First-principles data

With linear response in PBEsol, we obtain for C40 niobium disilicide in P6222 an electron-phonon mass enhancement parameter λ of 0.35.